With phonons alone in PBEsol, at 300 K, we obtain for RhCuBe2 (space group Fm-3m) an electron mean free path λ (300 K) of 12.5 nm.
Calculations on PbBeSiO4 (space group Cc) with DFT (PBEsol) yield a formation enthalpy of -2.40 eV per atom.
Calculations on Li3(N3)Br2 (space group C2/m) with DFT (r2SCAN) yield a calculated electronic band gap of 4.88 eV.
Calculations on SrSO4 (strontium sulfate) (space group P21/c) with DFT (r2SCAN) yield an optical dielectric constant of 2.65.